First-principles data

Crystal	Space group	Theory	Room-temperature resistivity [μΩ-cm]
BaNi₃Zn₂	P6/mmm	DFT (PBEsol)	14.5